First-principles data

compound & case & functional & remark & result \\
\hline
outward diffusion of C at the Ru(10-11) surface & 1.5 C atoms/nm², from its most stable site 2.15 to 4.3 Å deep to that up to 2.15 Å deep & BEEF-vdW on rescaled rev-vdW-DF2 geometries & the same calculation in rev-vdW-DF2 missed its lab check & overall barrier (without zero-point energy) 1.52 eV \\
outward diffusion of C at the W(100) surface & 1.2 C atoms/nm², from its most stable site up to 2.15 Å deep to that on the surface & rev-vdW-DF2 & this method missed its lab check & overall barrier (without zero-point energy) 0.65 eV; zero-point correction to the barrier -0.04 eV; rate prefactor (300 °C) 1.1e+13 s⁻¹ \\
α-AlF$_{3}$ (11$\bar{2}$0) & ligand transfer F* + SiCl2(CH3)2 → Cl* + SiFCl(CH3)2, which hands Cl to a top Al atom (originally bonded to 5 F), 1.39 nm² cell & HSE06-D3(BJ)//r2SCAN+rVV10 & r2SCAN+rVV10 missed its lab check on barriers; a more strongly bound state lies off this path & overall barrier (largest rise from any state to a later one, desorption included) 0.90 eV \\
outward diffusion of O at the Si/Ti-terminated Ti5Si3(0001) surface & 2.1 O atoms/nm², from its most stable site 2.15 to 4.3 Å deep to that up to 2.15 Å deep & RPBE on rescaled rev-vdW-DF2 geometries & not checked against measurements & overall barrier (without zero-point energy) 2.46 eV \\
inward diffusion of S at the Si-terminated TaSi2(10-12) surface & 1.0 S atoms/nm², from its most stable site on the surface to that up to 2.15 Å deep & RPBE on rescaled rev-vdW-DF2 geometries & not checked against measurements; a lower route may have been missed & overall barrier (without zero-point energy) 6.00 eV \\
outward diffusion of N at the Al/Ru-terminated RuAl(110) surface & 1.3 N atoms/nm², from its most stable site up to 2.15 Å deep to that on the surface & RPBE on rescaled rev-vdW-DF2 geometries & not checked against measurements & overall barrier (without zero-point energy) 0.14 eV \\
N diffusion into the Co/Si-terminated CoSi(100) surface & the most weakly bound atom of an adsorbed layer of 5.1 N atoms/nm² (4 per cell), with the others left on the surface, from its most stable site up to 2.15 Å deep to that 2.15 to 4.3 Å deep & rev-vdW-DF2 & not checked against measurements; magnetic, but relaxed without spin; the saddle leads to a state with another adatom moved & overall barrier (without zero-point energy) 2.63 eV; zero-point correction to the barrier -0.03 eV; rate prefactor (300 °C) 8.6e+12 s⁻¹ \\
hydroxylated wurtzite ZnO(0001), OH_br density = 5.6 nm⁻² (br = bridging) & reaction O-GaCl2* + H2O → O-GaCl(OH)* + HCl (co-reactant's ligand exchange; following O-H* + GaCl3 → O-GaCl2* + HCl; the grafted Ga is bonded to one O and one OH of the surface), 1.08 nm² cell & rev-vdW-DF2//r2SCAN+rVV10 & r2SCAN+rVV10 missed its lab check on barriers; the barrier may be largely the molecule's release from another site; the path ends above the lowest product, and the step's own rise may be far lower; the polar slab has an unscreened field; the products lie above the transition state; the reference surface relaxed to a lower form; the saddle covers only part of the step & overall barrier (largest rise from any state to a later one, desorption included) 2.95 eV \\
SiO$_{2}$ (amorphous) with 2.1 × 10¹⁴ OSiMe3/cm² and 2.1 × 10¹⁴ OH/cm² & etch step (*O)3Si(OH) + HF(g) + H2O(g) → (*O)2SiF(OH) + *OH + H2O(g) (HF breaking the Si-O back bond, with H2O as the proton's relay), at the Si that starts bonded to O at 1.60, O at 1.61, O at 1.62 and O at 1.65 Å, whose 1.61 Å bond breaks, 1.45 nm² cell & RPBE//r2SCAN+rVV10 & r2SCAN+rVV10 missed its lab check on barriers; a better way to the gas may need less; a higher saddle may lie on the way; a lower path may exist; one patch of a glass that a learned potential made; one site of one small amorphous model & overall barrier (largest rise from any state to a later one, desorption included) 1.95 eV \\
SnF$_{4}$ (001) surface & ligand transfer F* + TiCl4 → Cl* + TiFCl3, which hands Cl to a top Sn atom (originally bonded to 6 F; already with 1 Cl in place of as many F), 1.65 nm² cell & r2SCAN+rVV10 & this method missed its lab check on barriers; a lower path may exist; the product has a lower form; the saddle may be that of another motion & overall barrier (largest rise from any state to a later one, desorption included) 1.86 eV \\
hydroxylated m-HfO$_{2}$($\bar{1}$11) (2.3 terminal OH nm⁻², 2.3 bridging OH nm⁻²) & reaction O-H* + W(NtBu)2(NMe2)2 → O-W(NtBu)2(NMe2)* + HNMe2 (first ligand exchange), 1.31 nm² cell & rev-vdW-DF2//r2SCAN+rVV10 & r2SCAN+rVV10 missed its lab check on barriers; a lower path may exist; the path ends above the lowest product, and the step's own rise may be far lower & overall barrier (largest rise from any state to a later one, desorption included) 0.90 eV \\
inward F diffusion at stepped Mo(321) & the most weakly bound atom of an adsorbed layer of 10.8 F atoms/nm² (6 per cell), with the others left on the surface, from its most stable site on the surface to that up to 2.15 Å deep & RPBE on rescaled rev-vdW-DF2 geometries & not checked against measurements; a lower route may have been missed & overall barrier (without zero-point energy) 5.06 eV \\